crystal & symmetry & case & functional & remark & γ$_{surf}$ [J/m^2] & measured \\
\hline
CdZn$_{3}$O$_{4}$ & P3m1 & (11$\bar{2}$0) surface, 4.9 Å thick film & LDA & doubtful: it includes the strain energy of another functional's geometry & 1.1 & - \\
TaMoN & P4/nmm & (100) surface, 6.1 Å thick film & vdW-DF2 & - & 2.8 & - \\
CuNbO3 & C2/m & (100) surface, 5.1 Å film & AM05 & - & 0.3 & - \\
tetragonal strontium titanium oxide & - & (100) surface, 5.4 Å thick film & SevenNet-l3i5 (machine-learned potential) & - & 0.8 & - \\
Sc2AlN3 & C2/m & (100) surface, 13.8 Å film & GGA-PBE & doubtful: it includes the strain energy of another functional's geometry & 2.8 & - \\
CoNiB$_{2}$ & Pmn2$_{1}$ & (100) surface, 8.9 Å thick film & GGA-PBEsol & - & 3.1 & - \\
Nb$_{2}$CN & P3m1 & (11$\bar{2}$0) surface, 6.5 Å thick film & GGA-PBEsol & - & 1.7 & - \\
AlGaN2 & Pca21 & (100) surface, 13.7 Å film & GGA-PBE & - & 1.8 & - \\
O3-type sodium thiochromite & - & (11$\bar{2}$0) surface, 7.1 Å thick film & GGA-PBEsol & - & 0.9 & - \\
chalcopyrite-type zinc germanium diphosphide & - & (110) surface, 5.8 Å thick film & r2SCAN+D3(BJ) & doubtful: it includes the strain energy of another functional's geometry & 1.1 & - \\
TiIrSi$_{2}$ & Pmn2$_{1}$ & (100) surface, 7.8 Å thick film & PET-MAD-S 1.6 (machine-learned potential) & - & 1.6 & - \\
CuZnAl$_{4}$ & I422 & (100) surface, 9.3 Å thick film & GGA-PBE & - & 1.0 & - \\
PtPdSi$_{2}$ & P2$_{1}$/m & (010) surface, 7.1 Å thick film & GGA-PBEsol & - & 1.7 & - \\
Ti$_{5}$Nb & Cm & (010) surface, 4.3 Å thick film & GGA-PBE & - & 1.9 & - \\
Ag2S & Cmcm & (010) surface, 6.9 Å film & GGA-PBEsol & - & 0.2 & - \\
tungsten digermanide & I4/mmm & (110) surface, 7.0 Å thick film & PET-OMAD-S (machine-learned potential) & - & 1.7 & - \\
paratellurite (tellurium(IV) oxide) & - & (100) surface, 9.6 Å thick film & GGA-PBEsol & - & 0.5 & - \\
YTaGa$_{6}$ & I4mm & (100) surface, 8.0 Å thick film & PET-MAD-S 1.6 (machine-learned potential) & doubtful: the cells may differ in a second way, such as a distortion that only some of them made, so their differences needn't come from the stated change & 1.2 & - \\
CaF2 & Fm-3m & (111) surface, 12.5 Å film & GGA-PBE & - & 0.4 & surface energy = 0.45 J/m² ((111) face, 298 K) \\
FeCoNi & Imm2 & (010) surface, 7.0 Å thick film & GGA-PBE & doubtful: it includes the strain energy of another functional's geometry & 2.4 & - \\
MoPt2-type VPt$_{2}$ & - & (001) surface, 16.8 Å thick film & GGA-PBE & - & 2.2 & - \\
CoNiGeSi & P2$_{1}$/m & (001) surface, 17.8 Å thick film & PET-OMat-S (machine-learned potential) & - & 1.4 & - \\
γ-TiCu & P4/nmm & (001) surface, 11.8 Å thick film & GGA-PBEsol & doubtful: it includes the strain energy of another functional's geometry & 2.7 & - \\
rhombohedral aluminum trifluoride & - & (10$\bar{1}$0) surface, 4.3 Å thick film & GGA-PBE & doubtful: it includes the strain energy of another functional's geometry & 0.6 & - \\